glassy Al$_{2}$O$_{3}$, reaction Al-O + CH3OH → Al-OCH3 + H-O of one molecule with one Al-O bond, at the saddle point for one 1.73 Å bond chosen for a low-lying saddle, Al under attack bound to 4 O, departing O bound to 3 Al at 127° and 134° from the bond by r2SCAN+rVV10 (remark: a learned potential made the glass; other bonds change too; the attacked bond doesn't fully break) -> atoms-in-molecules (AIM) charge on the Al undergoing attack 2.50 e, net Bader charge on the departing O -1.55 e, partial charge (Bader) on the molecule's O -1.30 e, QTAIM charge of the transferred H atom 0.61 e